First-principles data

HSE06+D3 gives Ba3Sc2O5Br2 (I4/mmm) an E_f of -3.24 eV/atom.

G0W0 from r²SCAN (with r²SCAN's spin-orbit coupling added) gives YOI (P4/nmm) a calculated G0W0+SOC direct band gap of 5.31 eV and a calculated minimum direct gap minus fundamental gap from G0W0 with spin-orbit coupling of 0.14 eV.

DFT (r2SCAN) predicts that Li₃AgF₆ (R3̄) has a largest local moment of 0.96 Bohr magnetons, a spontaneous magnetization of 0.00 T and an energy of the lowest non-ferromagnetic order relative to the ferromagnetic state of -4 meV per magnetic atom.

PBEsol against the same structure gives ScPtSi (P-62m) (compare: structure) a PBEsol energy relative to the lower-energy structure in its trial report of 37 meV atom⁻¹.